DFT results

According to LDA, a sheet of AgC₂F₆O₆S₂ (space group P-1) (1L) has a density of states within about 0.2 eV of the Fermi level of 0.129 states/eV per atom.